Calculated properties

PBEsol+DMFT run on C15 TaCo2 finished: largest lasting moment of a d shell in the paramagnet = 0.263 μB, largest instantaneous moment of a d shell = 1.499 μB